Simulation summary

[AM05] KMg₄As₃ (P4/mmm): calculated energy gap = 1.1 eV
[TASK] Be5STe4 (R3m), -1% biaxial strain in the (10-10) plane: calculated energy gap = 2.6 eV